DFT results

Calculations on tetragonal Mg$_{4}$Zn$_{3}$O$_{7}$ (magnesium zinc oxide) in I4/mmm, tetragonal with HSE yield a calculated smallest direct gap of 4.549 eV.
With HSE, we obtain for cubic F$_{6}$MgZr a calculated smallest direct gap of 9.193 eV.
Calculations on rhombohedral AlB$_{2}$BaGaO$_{7}$ in R3, rhombohedral (uniaxial strain ∥ [11$\bar{2}$0]: +2.4%, transverse dimensions constant) with GGA-PBEsol yield a calculated smallest direct gap of 4.339 eV.
Calculations on rhombohedral Pb$_{3}$SnSe$_{4}$ (lead tin selenide) in R$\bar{3}$m, rhombohedral (under biaxial strain of -1% in the (0001) plane) with HSE yield a calculated smallest direct gap of 0.426 eV, an energy relative to the unstrained cell of 1.405 meV/atom and a mean in-plane stress, positive in tension of -0.790 GPa.